DFT results

With GGA-PBEsol, we obtain for tetragonal Ni$_{2}$PdZn [P4/mmm, tetragonal] a polycrystalline shear wave velocity of 2.614 km/s and a Debye temperature derived from elastic moduli of 380.8 K.
Calculations on orthorhombic CdMg$_{2}$O$_{8}$Pt$_{2}$Zn [Imm2, orthorhombic] with SevenNet-l3i5 (machine-learned potential) yield a polycrystalline shear wave velocity of 2.431 km/s and a Debye temperature derived from elastic moduli of 354.8 K.
Calculations on tetragonal Fe$_{5}$S$_{4}$ [I4/m, tetragonal] with GGA-PBEsol yield a polycrystalline shear wave velocity of 3.446 km/s and a Debye temperature derived from elastic moduli of 500.2 K.
With PET-OMat-S (machine-learned potential), we obtain for orthorhombic Ag$_{2}$In$_{3}$Sn [Fmm2, orthorhombic] a polycrystalline shear wave velocity of 1.404 km/s and a Debye temperature derived from elastic moduli of 164.2 K.
Calculations on orthorhombic Mg$_{3}$STe$_{2}$ [Imm2, orthorhombic] with GGA-PBEsol yield a polycrystalline shear wave velocity of 1.985 km/s and a Debye temperature derived from elastic moduli of 215.8 K.
With SevenNet-l3i5 (machine-learned potential), we obtain for Ta2NbC2N [Cm] a polycrystalline shear wave velocity of 3.549 km/s and a Debye temperature derived from elastic moduli of 521.3 K.
Calculations on V4Cr3Fe [C2] with MACE-MPA-0 (machine-learned potential) yield a polycrystalline shear wave velocity of 3.506 km/s and a Debye temperature derived from elastic moduli of 506.4 K.
Calculations on Fe4Al3Ge [Im-3m] with MACE-MPA-0 (machine-learned potential) yield a polycrystalline shear wave velocity of 3.822 km/s and a Debye temperature derived from elastic moduli of 558.1 K.
Calculations on MnVCo6Ga4 [C2/m] with MACE-MPA-0 (machine-learned potential) yield a polycrystalline shear wave velocity of 2.981 km/s and a Debye temperature derived from elastic moduli of 434.1 K.
Calculations on monoclinic Br$_{2}$Cl$_{4}$GeRbSc [C2, monoclinic] with GGA-PBEsol yield a polycrystalline shear wave velocity of 1.261 km/s and a Debye temperature derived from elastic moduli of 133.0 K.
Calculations on Bi3SbIn4O12 [Pm] with GGA-PBEsol yield a polycrystalline shear wave velocity of 2.542 km/s and a Debye temperature derived from elastic moduli of 355.6 K.
Calculations on rhombohedral Ir$_{3}$PbSn$_{2}$ [R32, rhombohedral] with PET-OMAD-S (machine-learned potential) yield a polycrystalline shear wave velocity of 1.771 km/s and a Debye temperature derived from elastic moduli of 220.1 K.